Computed values

crystal & symmetry & system & functional & result \\
\hline
ScGe2 & Cmcm & - & r2SCAN+rVV10 & density 5.79 g/cc; cohesive energy per atom 4.72 eV/atom; density of states at the Fermi energy 0.355 per eV per atom \\
Ba₅Au₂O₈ & I4/mmm & spin-restricted & DFT (r2SCAN) & density 7.62 g/cc; cohesive energy per atom 4.75 eV/atom \\